Computed values

WC run on monoclinic HfZr2Ti3N6 [C2/m] (remark: doubtful: it includes the strain energy of another functional's geometry) finished: energy of mixing from HfTiN2 and ZrTiN2 in the R-3m structure = -0.213 meV/atom